The reaction O-H* + HfCl4 → O-HfCl3* + HCl at a full inhibitor layer of aniline (bound by aniline + OH* → C6H6N* + H2O; 2.7 per nm²), less one molecule per cell, on a-TiO₂ with a surface OH coverage of 4.1 per nm² (1.46 nm² cell, gas at 10 Pa) was studied in transition-state theory on optB88-vdW//r2SCAN+rVV10 (remark: not checked against measurements; one patch of a glass that a learned potential made; with estimated vibrations), where its Arrhenius E_a of the reaction from the adsorbed state at 250 °C equals 0.76 eV, its base-10 logarithm of the unimolecular rate constant from the adsorbed state in s⁻¹ at 250 °C equals 5.8, its base-10 logarithm of the reverse rate coefficient in s⁻¹ at 250 °C equals 12.7, its Arrhenius activation energy for desorption of the gaseous product at 250 °C equals 0.36 eV, its log10 of the desorption rate constant of the gaseous product in s⁻¹ at 250 °C equals 12.4 and its log10 of the reactive sticking probability at 250 °C equals 0.0. gaseous BOCl2 (name: dichlorooxoboron) was studied in ωB97M-V//ωB97X-D3(BJ), where its change in anion energy upon geometry optimization from the neutral structure equals -0.60 eV. molybdenum in Im-3m ((001) top surface, current along [100], single crystal with fully diffuse surfaces) was studied in r2SCAN + a Boltzmann size-effect model, where its thin-film resistivity at 295 K and 5 nm thickness equals 12.2 μΩ·cm, its thin-film resistivity at 295 K and 10 nm thickness equals 8.94 μΩ·cm and its thin-film resistivity at 295 K and 20 nm thickness equals 7.09 μΩ·cm. Within RPBE//rev-vdW-DF2, the reaction Ta(NH)Cl* + H* → Ta(NH)* + HCl* on N-terminated ε-TaN(10-11) (remark: freeing the products takes more than this barrier; probably too high; only an estimate, as no saddle converged; a reactant or product has no intact minimum) is found to have an activation energy relative to the separately adsorbed reactants of 3.32 eV. Within r2SCAN, carbon in Fd-3m (under a constant hydrostatic pressure of 4 GPa, in shear on (111) along [11-2], other stresses relaxed, stress and strain counted from the hydrostatic state) is found to have a length of the most stretched C–C bond at 17.5% shear strain of 1.606 Å, a length of the most stretched C–C bond at 21% shear strain of 1.621 Å, a length of the most stretched C–C bond at 24.5% shear strain of 1.637 Å, a length of the most stretched C–C bond at 28% shear strain of 1.651 Å, a length of the most stretched C–C bond at 31.5% shear strain of 1.680 Å and a length of the most stretched C–C bond at 33.2% shear strain of 1.713 Å. Within r2SCAN+rVV10, the antipolar Pbca phase of HfO₂ with Cd substituted on 6.25% of the cation sites and 3.12% of the O sites vacant for charge compensation (stress-free, one quasi-random Hf30Cd2O62 cell) (remark: not checked against measurements) is found to have a shortest pseudocubic lattice parameter of 4.986 Å, an intermediate axis length of the pseudocubic unit cell of 5.084 Å and a long-axis lattice parameter of the pseudocubic cell of 5.231 Å. a regular Si-Si bond with added 2 F near the interface of Si4O5N2 on Si(001) (1.0 Å into the Si from interface 1) was studied in r2SCAN (remark: one site in one model; not checked against measurements), where its passivation energy relative to F₂ molecules (negative if exothermic) with the Fermi level at Si midgap equals -7.85 eV and its passivation reaction energy (negative if exothermic) from 2 HF, releasing H2 (Fermi level at mid-gap of Si) equals -2.22 eV. substitutional B on the Si site at the Si-terminated CoSi₂(111)/Ta-terminated WC-type TaN(0001) coincidence interface (one solute atom per 0.86 nm², matched at 7:12 surface cells, rotated by 10.9°, TaN strained by -2.2% and -2.2%) was studied in r2SCAN (remark: this method missed its lab check; an idealized interface, with no sites tried inside the TaN; the conductor would break within itself first), where its Rice-Wang change in cleavage work per impurity atom (negative when embrittling), impurity left on the TaN side of the cleaved interface equals 1.69 eV and its shift in the work of separation per unit interface area due to segregation, for cleavage leaving the solute on TaN equals 0.32 J/m². Within PBE0-D3(BJ)//ωB97X-D3(BJ), gaseous TaH2Cl⁻ (quartet, anion of: chlorodihydridotantalum) (remark: a ground state's spin is unsure) is found to have an electronic energy of the doublet relative to the quartet of 0.30 eV. Within RPBE//r2SCAN+rVV10, the reaction 1/2 Cl2(g) → Cl(surface) on clean p(2×2)-reconstructed Si(100) surface with asymmetric (buckled) dimers after uptake of 8.5 Cl atoms/nm² (1.18 nm² cell) (remark: r2SCAN+rVV10 missed its lab check on metals; a rebuilt layer, which a real surface needn't reach) is found to have a mean differential reaction energy over the range from zero to this coverage of -1.98 eV and an incremental reaction energy, averaged from 6.8 per nm² up to this coverage of -0.48 eV. WOF₃ adsorbed on the Si-terminated (112) surface of tetragonal WSi₂ was studied in rev-vdW-DF2 (remark: some starts fell apart, so it may be short-lived), where its ZPE change on adsorption equals 0.04 eV, its q_Bader(ads) equals -1.43 e, its work function change upon adsorption at one adsorbate per 1.24 nm² equals 0.11 eV and its wavenumber of the stiffest harmonic adsorbate mode equals 692 cm⁻¹. Within PBEsol + Landauer transport, the C54 TiSi2(001) / 3.4 N atoms per nm² / C54 TiSi2(001) junction (listed from the bottom up, close-packed rows parallel, with a the shortest axis and c the longest) (remark: the same calculation in r2SCAN missed its lab check on sharp joins of pure metals; an idealized interface) is found to have a resistance-area product of 1.22 fΩ m², an electron reflection coefficient R (mean) of 39.7 % and an areal Landauer conductance of 0.3244 ×10¹⁵ S/m². An O atom (neighbours Ga at 1.87 Å (which has 4 O), Zn at 2.00 Å (2 O), Zn at 2.09 Å (4 O), In at 2.23 Å (6 O); 2.92 Å from the defect) at an O vacancy (charge +1; the missing O was bonded to 1 Ga and 2 Zn; nearest metals Zn at 1.8 Å, Zn at 2.6 Å, Ga at 3.5 Å, Zn at 3.6 Å and Zn at 3.6 Å) in InGaZnO₄ in the amorphous phase was studied in LAK on r2SCAN geometries (remark: a learned potential made the glass; it may ionize in a larger cell; this form is never the stable one in HSE06), where its local s spin magnetization inside the PAW sphere equals 0.008 electrons and its α minus β p-electron population in the atom's PAW sphere equals 0.047 electrons. Within r2SCAN, Hf_Ir at the (111) intrinsic stacking fault in iridium in Fm-3m (remark: this method missed its lab check) is found to have a Δγ per 1% of sites (dilute random solution estimate) of -29.0 mJ/m². Within RPBE + harmonic transition-state theory on rescaled r2SCAN geometries and vibrations, diffusion of interstitial F in tantalum carbide in Fm-3m (at rest F takes a site of C and pushes that atom out, under 1 bar of F2, as if the solution stayed dilute and no compound formed) (remark: not checked against measurements; one saddle of the network is mostly a move of host atoms, with an assumed prefactor) is found to have a base-10 logarithm of the permeability in atoms per meter per second at 100 °C of -40.5, a base-10 logarithm of the permeability in atoms per meter per second at 400 °C of -14.6 and a base-10 logarithm of the permeability in atoms per meter per second at 800 °C of -2.5. O interstitial in amorphous In-Ga-Zn-O (In:Ga:Zn = 4:2:3) was studied in HSE06 (remark: a learned potential made the glass; not checked against measurements, and a related check on crystals missed), where its standard deviation among sites of the thermodynamic charge transition level (0/-2) equals 0.28 eV and its standard deviation over sites of the (0/-2) transition level above the valence band maximum equals 0.26 eV. the gas-phase reaction Mg(OH)2 → Mg(OH) + OH was studied in a collision-limit estimate on PBE0-D3(BJ) (remark: not checked against measurements), where its common logarithm of an upper bound on the high-pressure-limit rate constant in s⁻¹ at 200 °C equals -30.2, its common logarithm of an upper bound on the high-pressure-limit rate constant in s⁻¹ at 300 °C equals -22.0 and its common logarithm of an upper bound on the high-pressure-limit rate constant in s⁻¹ at 400 °C equals -16.2. a-InGaZnO (In:Ga:Zn = 1:1:4) with one O atom replaced by F (charge +1, as a fluoride ion, with F bonded to Ga at 1.90 Å, Zn at 2.13 Å, In at 2.44 Å) was studied in r2SCAN (remark: a learned potential made the glass), where its largest harmonic vibrational wavenumber with only the defect atoms free to move equals 413 cm⁻¹ and its net Bader charge of that fluorine atom equals -0.80 e. cleavage of the HfF₃(AsH₃)–F bond in gas-phase HfF₄(AsH₃) was studied in ωB97M-V//ωB97X-D3(BJ) (remark: not checked against measurements), where its bond dissociation energy D_0 equals 7.01 eV. Within ωB97M-V//r2SCAN+rVV10, PH₃ on an a-HfO₂ surface with an OH density of 6.7 nm⁻² (coverage 0.84 per nm², intact) (remark: not checked against measurements; one small patch, and a learned potential made the glass) is found to have an E_slab+ads − E_slab − E_ads,free of -0.61 eV. C at the N position neighboring a N monovacancy in beta-silicon nitride (charge +1, spin 1/2, on the N site with 3 Si at a mean 1.74 Å and the N site with 3 Si at a mean 1.74 Å, about C1 symmetry, nucleus: N with 3 Si at 1.72 to 1.74 Å, 2.8 Å from the atom with the most spin) was studied in HSE06 (remark: this charge is never the stable one), where its net p-electron spin within the atom's projector augmented-wave sphere equals 0.017 electrons. CF₂ adsorbate on TiN(111) capped with a saturated NH layer in place of the next N layer (coverage 1.08 per nm², intact) was studied in vdW-DF2 (remark: an idealized termination; at best metastable, as a reacted form is lower in r2SCAN+rVV10), where its length of the shortest adsorbate-to-surface C-Ti bond equals 2.15 Å. Sr on Si's site in alpha-quartz SiO2 in P3221 was studied in HSE06 (remark: this charge state isn't settled), where its shortest Sr–O separation, defect charge +4 equals 2.39 Å, its strontium displacement from the lattice site in the +4 charge state equals 2.27 Å, its shortest Sr–O separation, defect charge +3 equals 2.20 Å, its strontium displacement from the lattice site in the +3 charge state equals 2.00 Å, its shortest Sr–O separation, defect charge +1 equals 2.32 Å and its strontium displacement from the lattice site in the +1 charge state equals 1.75 Å. A surface Al atom (bonded to 5 O, and to O of the adsorbate; 1.9 Å below the adsorbate-free surface's top heavy atom) beside intact adsorbed EtCOOH on amorphous Al₂O₃ surface at a coverage of 7.2 OH per nm² (coverage 0.90 per nm²) was studied in HSE06 ΔSCF on r2SCAN+rVV10 geometries (remark: one small patch, and a learned potential made the glass; the surface is metastable, as it has a lower form), where its Al 2p3/2 relative binding energy (substrate line set to zero) equals 0.70 eV.